First-principles data

orthorhombic Pt6Pd5Ga (001) (Immm, no. 71), t_film = 5.8 Å
functional: LDA
calculated bandgap energy: 0.0 eV

rhombohedral MnCo4Ga3 (R-3m, no. 166), Ge_Ga (14-fold site), on 1 of 12 sublattice sites
functional: SevenNet-l3i5 (machine-learned potential)
substitutional energy: 0.1 eV

monoclinic Co2Pt4Ni3 (C2/m, no. 12)
functional: EAM (force field)
modulus of rigidity (Hill average): 57.23 GPa
Hill-averaged Young's modulus: 157.6 GPa
max. Γ phonon freq. (computed cell): 247.3 cm-1
Poisson's ratio ν_H in the Hill approximation: 0.377
polycrystalline longitudinal elastic wave velocity v_l: 4.265 km/s
transverse acoustic velocity v_T in polycrystalline form: 1.898 km/s

HfTaNiSi2 (C2/m)
functional: r²SCAN
unit cell dimension a: 9.448 Å
b: 3.814 Å
c-axis length: 9.232 Å
density: 10.74 g/cm^3
avg. NN distance r_NN: 2.402 Å
β (conventional cell): 118.2 °